{"formula": "orthorhombic tantalum telluride (TaTe3)", "sg": "No. 63", "xc": "r2SCAN+rVV10", "resistivity times mean free path along worst axis [×10⁻¹⁶ Ω m²]": 110}
{"formula": "monoclinic scandium cobalt arsenide (ScCo3As2)", "sg": "No. 12", "xc": "r²SCAN", "resistivity times mean free path along worst axis [×10⁻¹⁶ Ω m²]": 61.5, "spin polarisation of current [%]": -3}
{"formula": "monoclinic intermetallic Cu3Sn4", "sg": "No. 12", "xc": "r²SCAN", "resistivity times mean free path along worst axis [×10⁻¹⁶ Ω m²]": 12.7}
{"formula": "tetragonal Y2MgGeC", "sg": "No. 123", "xc": "r²SCAN", "resistivity times mean free path along worst axis [×10⁻¹⁶ Ω m²]": 96.0}
{"formula": "rhombohedral intermetallic ZrCo4Ga3", "sg": "No. 166", "xc": "r²SCAN", "resistivity times mean free path along worst axis [×10⁻¹⁶ Ω m²]": 45.5}
{"formula": "RaCe2Mn2O7", "sg": "I4/mmm", "xc": "r2SCAN+U", "resistivity times mean free path along worst axis [×10⁻¹⁶ Ω m²]": 162, "spin polarisation of current [%]": 100}
{"formula": "tetragonal intermetallic RhPtSn4", "sg": "No. 123", "xc": "r²SCAN", "resistivity times mean free path along worst axis [×10⁻¹⁶ Ω m²]": 17.5}
{"formula": "monoclinic palladium platinum selenide (PdPtSe4)", "sg": "No. 10", "xc": "r2SCAN+rVV10", "resistivity times mean free path along worst axis [×10⁻¹⁶ Ω m²]": 33.8}
{"formula": "monoclinic LiCe2O2S2", "sg": "No. 12", "xc": "r²SCAN", "resistivity times mean free path along worst axis [×10⁻¹⁶ Ω m²]": 790, "spin polarisation of current [%]": 100}
{"formula": "orthorhombic intermetallic Ca3Mg4Pd4", "sg": "No. 71", "xc": "r²SCAN", "resistivity times mean free path along worst axis [×10⁻¹⁶ Ω m²]": 24.2}
{"formula": "Pt3Cu5", "sg": "C2/m", "xc": "r²SCAN", "resistivity times mean free path along worst axis [×10⁻¹⁶ Ω m²]": 10.7}
{"formula": "tetragonal intermetallic Ti12CoIn3", "sg": "No. 123", "xc": "r²SCAN", "resistivity times mean free path along worst axis [×10⁻¹⁶ Ω m²]": 29.0, "spin polarisation of current [%]": 17}